DFT results

[PBE+U] ordered Hf0.5Ti0.5O2 [C2/m], (100) surface, 18.3 Å slab (remark: doubtful: it includes the strain energy of another functional's geometry): specific surface energy = 1.56 J/m²
[EAM (force field)] MgAl4 [P-1], (010) surface, 9.4 Å slab (remark: doubtful): specific surface energy = 1.00 J/m²
[DFT (LDA)] CdZnSe2 [Cm], (010) surface, 4.1 Å film (remark: doubtful: it includes the strain energy of another functional's geometry): specific surface energy = 0.45 J/m²
[DFT (r2SCAN)] ZrNb2CN2 [Immm], (010) surface, 4.5 Å slab: specific surface energy = 1.42 J/m²
[PBEsol+D3(BJ)] zinc-blende gallium(III) phosphide, (110) surface, 7.8 Å slab (remark: doubtful: it includes the strain energy of another functional's geometry): specific surface energy = 1.17 J/m² [experimental value: surface energy 1.5 J/m² (single crystal, (110) face, indentation bend fracture)]
[DFT (PBE)] sulphur (S) [Pm-3m], (001) surface, 15.2 Å slab (remark: doubtful: the cells may differ in a second way, such as a distortion that only some of them made, so their differences needn't come from the stated change): specific surface energy = -0.06 J/m²
[r2SCAN+D4] θ-aluminium oxide, (001) surface, 16.4 Å slab (remark: doubtful: it includes the strain energy of another functional's geometry): specific surface energy = 1.91 J/m² [experimental value: Al2O3 (phase not stated): mean surface energy 0.905 J/m² (polycrystal)]
[MACE-MPA-0 (machine-learned potential)] CdInAlO4 [R3m], (11-20) surface, 8.4 Å slab: specific surface energy = 0.81 J/m²